Computed values

At the HSE06-D3(BJ)//r²SCAN+rVV10 level, the reaction N-H* + VCl4 → N-VCl3* + HCl (first ligand exchange) on β-Si3N4(0001) with 6.0 NH2 and 6.0 NH per nm² (1.50 nm² cell) (remark: r2SCAN+rVV10 missed its lab check on barriers; a lower path may exist; other bonds change too) shows a reverse activation energy from the adsorbed products of 1.28 eV.